According to LDA, TlIn2 [P6/mmm, no. 191] (at the lattice parameters of TlBi2) has an electronic DOS in a window of about ±0.2 eV centered on the Fermi energy of 0.560 states/eV per atom and a mean Fermi velocity ⟨v_F⟩ of 8.690 10⁵ m/s.